Calculated properties

Task: estimate the r2SCAN meta-GGA result for monoclinic Au₃Ra₄ in #12.
Answer: calculated band-gap energy 0.0 eV

Task: estimate the r2SCAN meta-GGA result for monoclinic ScCuAgF₆ in #15.
Answer: calculated band-gap energy 1.1 eV